- ordered NiGe0.5Si0.5 (space group P21, No. 4): HSE06 electronic density of states near the Fermi level (within about 0.2 eV) 0.225 states/eV per atom
- ordered MnAl0.5In0.5 (space group P4/mmm, No. 123): HSE06 electronic density of states near the Fermi level (within about 0.2 eV) 0.341 states/eV per atom, spin polarization around the Fermi energy -10.39 %, maximum local spin moment 4.355 Bohr magnetons
- Ag2 Ni2 O6 Te1 (space group C2/m, No. 12): PBEsol+SOC electronic density of states near the Fermi level (within about 0.4 eV) 0.288 states/eV per atom, maximum local spin moment 1.471 Bohr magnetons, highest atom-resolved orbital moment mL in absolute value 0.118 Bohr magnetons
- Cd3 Hg2 Te6 Zn1 (space group P3m1, No. 156): Stillinger-Weber (force field) volume 32.8 A^3/atom
- Hg1 Pb1 Se1 (space group P3m1, No. 156): PBEsol elastic stiffness constant C44 16.75 GPa, Voigt-Reuss-Hill Poisson ratio ν_VRH 0.289, polycrystalline longitudinal sound velocity 2.052 km s⁻¹, transverse elastic wave velocity in the polycrystal 1.119 km s⁻¹, ΘD (elastic) 121.9 K
- Al1 Co3 Cu1 Ti1 (space group Amm2, No. 38): PBEsol+SOC highest atom-resolved orbital moment mL in absolute value 0.081 Bohr magnetons
- C1 O1 Te1 (space group R3m, No. 160), under uniaxial strain of +2% in the [11-20] direction, other dimensions fixed: HSE06+D3 computed minimum direct band gap 4.165 eV, ΔE vs. the undeformed cell 0.011 meV/atom, uniaxial normal stress (compression negative) 0.108 GPa
- Ag4Zn2SiGeSe4Te4 (space group C2): PBEsol volume 26.5 A^3/atom
- Fe2 Ni1 Sn3 (space group Cmmm, No. 65): vdW-DF-cx volume 17.4 A^3/atom
- Al3 As2 In3 Sb4 (space group P3m1, No. 156): PET-OMat-S (machine-learned potential) polycrystalline shear modulus in the Voigt-Reuss-Hill approximation 23.42 GPa, modulus of elasticity (Hill average) 59.91 GPa, elastic stiffness constant C11 78.77 GPa, elastic stiffness constant C12 29.78 GPa, elastic stiffness constant C13 24.83 GPa, elastic stiffness constant C33 90.28 GPa
- KScC2O6 (space group R-3): MN15 energy at which optical absorption first reaches 10 per micrometre 8.861 eV, R at 589 nm 4.744 %, optical constant n at 589 nm 1.557, imaginary part of the refractive index at 589 nm 0.000, optical constant n at 193 nm 1.680, imaginary part of the refractive index at 193 nm 0.000
- Cu1 Ta1 W6 (space group P4/mmm, No. 123): PBEsol bulk elastic modulus 283 GPa
- As1 S4 Sc4 (space group C2/m, No. 12): r2SCAN+D3(BJ)-ATM electronic density of states near the Fermi level (within about 0.2 eV) 0.253 states/eV per atom
- Fe3Co2Ni7 (space group C2), +2% biaxial strain in the (001) plane: PBEsol unit-cell edge length a 8.677 Å, cell length b 5.044 Å, unit-cell parameter c 5.972 Å, crystallographic density Dx 8.848 g/cm^3, mean NN distance 2.451 Å, shortest center-to-vertex distance in the Ni coordination polyhedron 2.454 Å
- Ca1 Cl3 Li1 (space group Cmc21, No. 36), under +1.12% shear between [001] and [010]: HSE06+BSE binding energy Eb of the lowest-energy direct exciton 1.127 eV, EX (lowest bright state) 5.973 eV, real part of the complex refractive index at 589 nm with excitonic effects 1.883
- Au1 Cs5 O2 Te1 (space group P4/mmm, No. 123), ε_[001] = -1.5%, uniaxial: r2SCAN (remark: doubtful) electron effective mass m* 1.00 m_e